Calculated properties

We ran MACE-MPA-0 (machine-learned potential) on W3VMn8 (space group P3m1) and found that its E_f is -0.16 eV/atom.
When Ag7Cu (space group Fmmm) is calculated with HSE06, the theoretical Eg is 0.00 eV.